Calculated properties

When ZnOsF6 (space group P3) is calculated with SOGGA, the largest spin moment on one atom is 1.916 μB.

When a neutral Te vacancy (site 1 of 2) in Sc8Si3Te4Se (space group R-3m) (32-atom cell) is calculated with HSE06, the density of states within about 0.4 eV of the Fermi level is 0.312 states/eV per atom.

We ran HSE06 on a neutral yttrium-on-ruthenium antisite (Y$_\text{Ru}$) in potassium yttrium ruthenium hydride KYRuH$_{6}$ (space group F$\bar{4}$3m) (relative to the pure elements, supercell of 72 atoms) and found that its formation energy is 3.02 eV.

When Lu$_{8}$O$_{8}$H$_{5}$F$_{3}$ (space group R3m) is calculated with HSE06, the volume is 12.2 Å³ per atom.

When a neutral missing thallium atom (V$_\text{Tl}$) in potassium thallium gold telluride KTlAu$_{2}$Te$_{2}$ (space group P$\bar{3}$m1) (cell size N$_{atoms}$ = 24) is calculated with PBEsol, the density of states within about 0.4 eV of the Fermi level is 0.127 states/eV per atom.

When Sr6Te3S2Se (space group C2) is calculated with BEEF-vdW (remark: doubtful: it includes the strain energy of another functional's geometry), the formation energy is -1.97 eV per atom.

When the (11-20) surface of HfTaCN (space group P3m1) (4.6 Å film) is calculated with r2SCAN+D3(BJ), the density of states within about 0.2 eV of the Fermi level is 0.693 states/eV per atom.

When Co substituting for Mg (site 1 of 2) in Mg3V2O8 (space group Cmce) (1 in 6) is calculated with PBEsol, the substitution energy is 4.56 eV.